At the HSE level, chromium incorporated on the gallium sublattice (CrGa) in monoclinic gallium oxide (at the Ga site with 6 O neighbors (average distance 2.00 Å), spin moment 1 μB in the +2 charge state and 2 μB in the +1 charge state, with the +2 charge state in a metastable structure) (remark: may be a broken-symmetry spin state; such energies were too low in their lab check) shows a vertical emission energy for radiative electron capture at charge state +2 of 2.65 eV. According to r²SCAN, N on Si's site in β-Si3N4 (space group P63/m) (net spin 1 μB at charge 0 and 0 μB at charge -1, in a metastable form at charge 0) (remark: such energies were too low in their lab check) has a vertical emission energy for radiative electron capture at charge state 0 of 3.04 eV, an optical ionization energy (vertical) for electron detrapping from charge -1 of 4.53 eV, an Eem for hole capture at q = -1 (vertical, if radiative) of 0.45 eV and a vertical optical ionization energy, hole to the valence band, initial charge state 0 of 1.95 eV. At the r²SCAN level, a substitutional mercury dopant (HgGe) in α-germanium (net spin moment: 1 μB for charge -1, 0 μB for charge -2) (remark: depends on the cell's size; such energies were too low in their lab check) shows a vertical emission energy for radiative electron capture at charge state -1 of 0.16 eV, an optical ionization energy (vertical) for electron detrapping from charge -2 of 0.21 eV, an Eem for hole capture at q = -2 (vertical, if radiative) of 0.23 eV and a vertical optical ionization energy, hole to the valence band, initial charge state -1 of 0.29 eV. At the r²SCAN level, Ir on Ga's site in wurtzite GaN (space group P63mc) (net spin 1 μB at charge +1 and 2 μB at charge 0) (remark: such energies were too low in their lab check) shows a vertical emission energy for radiative electron capture at charge state +1 of 0.33 eV, an optical ionization energy (vertical) for electron detrapping from charge 0 of 1.47 eV, an Eem for hole capture at q = 0 (vertical, if radiative) of 0.90 eV and a vertical optical ionization energy, hole to the valence band, initial charge state +1 of 2.04 eV. At the HSE level, Nb on Si's site in diamond cubic Si (space group Fd-3m) (net spin 1 μB at charge 0 and 2 μB at charge -1) (remark: such energies were too low in their lab check) shows a vertical emission energy for radiative electron capture at charge state 0 of 0.46 eV, an optical ionization energy (vertical) for electron detrapping from charge -1 of 0.53 eV, an Eem for hole capture at q = -1 (vertical, if radiative) of 0.61 eV and a vertical optical ionization energy, hole to the valence band, initial charge state 0 of 0.68 eV. At the HISS level, osmium incorporated on the hafnium sublattice (OsHf) in monoclinic hafnium oxide (space group P21/c, #14) (net spin moment: 1 μB for charge -1, 0 μB for charge -2) (remark: the host also self-traps holes; such values missed their lab check) shows an Eem for hole capture at q = -2 (vertical, if radiative) of 4.22 eV and a vertical optical ionization energy, hole to the valence band, initial charge state -1 of 6.42 eV. According to DD-r2SCAN, the hydrogen-oxygen pair (H(i)–O(i)) in α-quartz silica (space group P3221, #154) (spin state with total moment 1 μB for defect charge 0 and 0 μB for defect charge -1, metastable form of the defect at charge 0) (remark: such values missed their lab check) has a vertical emission energy for radiative electron capture at charge state 0 of 2.85 eV, an optical ionization energy (vertical) for electron detrapping from charge -1 of 8.48 eV, an Eem for hole capture at q = -1 (vertical, if radiative) of 2.10 eV and a vertical optical ionization energy, hole to the valence band, initial charge state 0 of 7.73 eV. According to HISS, boron incorporated on the carbon sublattice (BC) in 4H-silicon carbide (quasi-cubic C site, spin moment 2 μB in charge state +1 and 1 μB in charge state 0) (remark: such values missed their lab check) has a vertical emission energy for radiative electron capture at charge state +1 of 2.94 eV and a vertical optical ionization energy, hole to the valence band, initial charge state +1 of 0.75 eV.